First-principles data

## LiNbO3-type LiReO3, neutral Li(Re), 40-atom cell, from the pure elements
r2SCAN+SOC results
remark: doubtful: it includes the strain energy of another functional's geometry
formation energy: -2.16 eV

## monoclinic In6GaAs5Sb2 (Cm, no. 8), neutral V(As) (site 2 of 5), 42-atom cell, from the pure elements
PET-OMat-S (machine-learned potential) results
formation energy: 2.15 eV